Crystal; Case; Method; Remark; hop length d over the migration barrier [Å]; Largest shift in position of a glass atom from before to after the hop [Å]; Em of that single hop from its higher-energy site (coarser settings) [eV]; Energy barrier for that single jump from its lower-energy side at coarser settings [eV]
amorphous-phase La2Si2O7; one triplet O2 molecule, at one cell's bottleneck, in a ring of 2 La, 2 Si and 4 O atoms, centred 2 Å from the nearest atom of the undisturbed glass, closest contact O to O 2.37 Å; r²SCAN+rVV10; "a learned potential made the glass; bonds of the glass change; the search can miss sites where the gas takes an electron or reacts; a lower path may be missing"; 2.7; 0.4; 0.09; 0.59
amorphous-phase Y2O3; one Ar atom, in the limiting constriction of one cell, whose centre lies 1.71 Å from the nearest atom of the undistorted network, shortest contact 2.61 Å for Ar···O; r²SCAN+rVV10; "a learned potential made the glass; bonds of the glass change; a lower path may be missing"; 0.9; 1.6; 0.39; 0.78
amorphous-phase TiSi2O6; one HCl molecule, at one cell's bottleneck, in a ring of 3 Ti, 3 Si and 6 O atoms, centred 2.05 Å from the nearest atom of the undisturbed glass, closest contact H to O 2.16 Å; r²SCAN+rVV10; "a learned potential made the glass; for the intact gas, which may also react with the glass"; 6.2; 0.2; 1.60; 1.93
amorphous-phase Al3O3N; one N2 molecule, at one cell's bottleneck, in a ring of 5 Al, 2 N and 3 O atoms, centred 2.01 Å from the nearest atom of the undisturbed glass, closest contact N to O 2.15 Å; r²SCAN+rVV10; "a learned potential made the glass; bonds of the glass change; for the intact gas, which may also react with the glass; the gas is partly an ion, which semilocal DFT favours; a lower path may be missing"; 2.8; 0.9; 0.22; 1.89
amorphous-phase SnO2; one N2 molecule, at one cell's bottleneck, in a ring of 5 Sn and 5 O atoms, centred 1.75 Å from the nearest atom of the undisturbed glass, closest contact N to O 2.25 Å; r²SCAN+rVV10; "a learned potential made the glass; bonds of the glass change; for the intact gas, which may also react with the glass"; 5.9; 1.5; 2.29; 3.45
amorphous Hf2Si2O5N2; one Ar atom, at one cell's bottleneck, in a ring of 3 Hf, 1 Si, 3 N and 1 O atoms, centred 2.22 Å from the nearest atom of the undisturbed glass, closest contact Ar to N 2.50 Å; r²SCAN+rVV10; a learned potential made the glass; 3.8; 0.4; 1.97; 2.31
amorphous GeSe; one H2O molecule, at one cell's bottleneck, centred 1.66 Å from the nearest atom of the undisturbed glass, closest contact H to Se 2.19 Å; r²SCAN+rVV10; "a learned potential made the glass; a lower path may be missing"; 3.7; 1.3; 0.26; 0.88
amorphous-phase Sc2O3; one Ne atom, at one cell's bottleneck, in a ring of 4 Sc and 4 O atoms, centred 1.54 Å from the nearest atom of the undisturbed glass, closest contact Ne to Sc 2.23 Å; r²SCAN+rVV10; "a learned potential made the glass; bonds of the glass change"; 3.7; 1.1; 1.07; 2.09
amorphous-phase Ga2O3; one triplet O2 molecule, at one cell's bottleneck, in a ring of 6 Ga and 6 O atoms, centred 1.56 Å from the nearest atom of the undisturbed glass, closest contact O to O 2.32 Å; r²SCAN+rVV10; "a learned potential made the glass; bonds of the glass change; the search can miss sites where the gas takes an electron or reacts"; 3.2; 0.9; 0.68; 0.74
a-SiCN:H with 21 at.% H (modeled as Si46N32C26H28); one Kr atom, at one cell's bottleneck, in a ring of 10 Si, 7 C and 3 N atoms, centred 1.73 Å from the nearest atom of the undisturbed glass, closest contact Kr to H 2.34 Å; r²SCAN+rVV10; the glass is a bond-switching model; 4.8; 0.4; 0.90; 1.05
amorphous-phase GeO2; one triplet O2 molecule, at one cell's bottleneck, in a ring of 11 Ge and 11 O atoms, centred 1.84 Å from the nearest atom of the undisturbed glass, closest contact O to O 2.43 Å; r²SCAN+rVV10; "a learned potential made the glass; the search can miss sites where the gas takes an electron or reacts; the barrier is only a lower bound for its path"; 1.9; 0.6; 0.04; 0.42